{"formula": "the reaction HfH* → Hf* + H* on Hf/N-terminated HfN(100)", "xc": "harmonic transition-state theory on RPBE//rev-vdW-DF2", "remark": "the program warned about an electronic state", "log10 of the forward rate constant in s⁻¹ (200 °C)": 3.6, "log10 of the forward rate constant in s⁻¹ (300 °C)": 5.3, "log10 of the forward rate constant in s⁻¹ (400 °C)": 6.5, "log10 of the backward rate constant in s⁻¹ (300 °C, per site at unit coverages)": 10.0}
{"formula": "H elimination from cyclo[C(CH3)CH2CH2CH2CH]* to give cyclo[C(CH3)CH2CH2CHCH]* + H* on the Si-terminated (011) face of PtSi (b < a < c)", "xc": "harmonic transition-state theory on r2SCAN+rVV10//rev-vdW-DF2", "remark": "the same calculation in rev-vdW-DF2 missed its lab check on barriers; the saddle is mainly another motion than the bond's breaking", "log10 of the forward rate constant in s⁻¹ (200 °C)": 0.3, "log10 of the forward rate constant in s⁻¹ (300 °C)": 2.7, "log10 of the forward rate constant in s⁻¹ (400 °C)": 4.4, "log10 of the backward rate constant in s⁻¹ (300 °C, per site at unit coverages)": 0.0, "log10 of the reaction probability per collision from the gas (300 °C)": 0.0}